First-principles data

PBEsol on r²SCAN+rVV10 geometries gives a substrate-free ZrO2 film with a thickness of 8 cation layers, cut parallel to the (101) plane of the polar Pca21 crystal (top and bottom surfaces each with 3 adsorbed H2O per 37 Å² cell, polar direction c) (remark: not checked against measurements) a parent-crystal ΔE vs. bulk monoclinic (P21/c) of 52.3 meV per cation. HSE06 on r²SCAN+rVV10 geometries gives a substrate-free Hf0.5Zr0.5O2 film 6 cation layers thick, cut parallel to the (001) plane of the tetragonal P42/nmc crystal (indices for lattice parameters 3.6, 3.6 and 5.2 Å, cation planes alternately Hf and Zr, 2×1 slab, pristine surfaces) (remark: not checked against measurements) a parent-crystal ΔE vs. bulk monoclinic (P21/c) of 124.3 meV per cation. HSE06 on r²SCAN+rVV10 geometries predicts that a substrate-free HfO2 film with a thickness of 3 cation layers, cut parallel to the (110) plane of the polar Pca21 crystal (c as the polar axis, unpassivated) (remark: not checked against measurements) has a parent-crystal ΔE vs. bulk monoclinic (P21/c) of 72.4 meV per cation.